## monoclinic HfO2 in P21/c, Ba on Hf's site next to Ti on Hf's site
DFT (r2SCAN) results
remark: the host may rearrange around Ba_Hf–Ti_Hf(0); the host may rearrange around Ba_Hf(0)
binding energy for Ba_Hf⁰ + Ti_Hf⁰ -> (Ba_Hf–Ti_Hf)⁰ (isolated defects minus complex): 1.00 eV